Simulation summary

1. galena (lead sulfide): HSEsol net moment 0.00 μB/atom
2. RhSnSbO6 (Cmmm, #65): DD-r2SCANH with spin-orbit coupling excess of the least direct gap over the band gap by DD-r2SCANH 0.00 eV